## Ba2TiPbO6 (space group Amm2)
PBEsol results
enthalpy of formation: -2.5 eV atom⁻¹

## SnPtSe4, 2D sheet
PET-OMat-S (machine-learned potential) results
enthalpy of formation: -0.4 eV atom⁻¹

## K2NiInF7 (space group Ima2)
PBE+U results
enthalpy of formation: -2.8 eV atom⁻¹

## ordered InP0.5Sb0.5 (space group P-4m2)
PBE results
enthalpy of formation: -0.1 eV atom⁻¹

## ordered Hf0.5Zr0.5O2 (space group P-4m2)
PBE results
enthalpy of formation: -3.4 eV atom⁻¹

## beta′-MgAg
LAK results
remark: doubtful: it includes the strain energy of another functional's geometry
enthalpy of formation: -0.1 eV atom⁻¹
measured: formation enthalpy -37.6 kJ/mol, or -0.195 eV/atom (B2)

## ZrSeTe (space group P6_3mc)
rev-vdW-DF2 results
enthalpy of formation: -1.1 eV atom⁻¹

## ScBiO2Te (space group I4mm)
LDA results
remark: doubtful: it includes the strain energy of another functional's geometry
enthalpy of formation: -2.0 eV atom⁻¹

## WS3 (space group P4/ncc)
PBE+D3(BJ) results
enthalpy of formation: -0.4 eV atom⁻¹

## ordered TiS0.5SeTe0.5 (space group Cm)
PBE+D3(BJ) results
enthalpy of formation: -1.1 eV atom⁻¹

## SnCu5O6 (space group P3m1)
MACE-MPA-0 (machine-learned potential) results
enthalpy of formation: -0.7 eV atom⁻¹

## Fe4SbP10 (space group R3m)
PBE results
enthalpy of formation: 0.0 eV atom⁻¹

## Pd3NiGe2Si2 (space group Pm)
PET-OMat-S (machine-learned potential) results
enthalpy of formation: -0.4 eV atom⁻¹

## NbRu (space group R-3m)
r²SCAN results
remark: doubtful: it includes the strain energy of another functional's geometry
enthalpy of formation: 0.1 eV atom⁻¹

## Cd2SSe (space group P4/mmm), started as Pmm2
PET-OMat-S (machine-learned potential) results
enthalpy of formation: -0.5 eV atom⁻¹

## TaSi4C3Ge2 (space group P3m1)
rev-vdW-DF2 results
enthalpy of formation: 0.1 eV atom⁻¹

## Co2InVO6 (space group Cmcm)
PBE+U results
enthalpy of formation: -1.7 eV atom⁻¹

## Ba3HfZr2O9 (space group P4/mmm)
PBEsol results
enthalpy of formation: -3.5 eV atom⁻¹

## Tl2MnSiO5 (space group P4/nmm)
PBE+U results
enthalpy of formation: -1.9 eV atom⁻¹

## AgCuSn2 (space group P4mm)
rev-vdW-DF2 results
enthalpy of formation: 0.1 eV atom⁻¹

## Mg2Cd4HgSe7 (space group R3m)
PET-MAD-S 1.6 (machine-learned potential) results
enthalpy of formation: -0.9 eV atom⁻¹

## NaLaHf2O6 (space group Amm2), relaxed from the Cm phase
PBE results
enthalpy of formation: -3.3 eV atom⁻¹

## Nb3MoRu5Co3 (space group Pmm2)
WC results
remark: doubtful: it includes the strain energy of another functional's geometry
enthalpy of formation: -0.1 eV atom⁻¹

## TiMoSi (space group F-43m)
PBEsol results
enthalpy of formation: 0.3 eV atom⁻¹